Computed values

Q: What does r2SCAN meta-GGA give for an O atom (bonded to 3 In and 1 Zn; 3.63 Å from the defect) at an O vacancy (charge +2; the missing O was bonded to 4 In; nearest metals In at 2.4 Å, In at 2.4 Å, In at 2.7 Å, In at 2.9 Å and Zn at 3.6 Å) in a-InZnO (In:Zn = 2:1) (remark: such values missed their lab check; a learned potential made the glass)?
A: The ¹⁷O C_Q is -1.80 MHz and the η$_Q$ is 0.65.

Q: What does r2SCAN meta-GGA give for an O atom (bonded to 3 Ga; 2.56 Å from the defect) at an O vacancy holding one H (charge -1; as H on metal; the missing O was bonded to 1 In and 2 Ga; nearest metals Ga at 1.6 Å, Ga at 2.0 Å, In at 2.2 Å, Ga at 3.3 Å and Ga at 3.3 Å) in a-InGaO (In:Ga = 1:5) (remark: such values missed their lab check; a learned potential made the glass; metals trap two of the electrons, and in HSE06 such forms are almost never as stable as charge +1)?
A: The ¹⁷O C_Q is 4.89 MHz and the η$_Q$ is 0.29.